Computed values

formula, space group, case, functional, remark, PL band maximum ħω_max for radiative capture of a VBM hole in charge state -1 [eV]
silicon carbodiimide nitride, "Aea2, orthorhombic", chromium on the carbon site (Cr_C), r²SCAN with HSE06 band edges, such peaks were too low in GaN; this method missed its lab check on levels, 1.84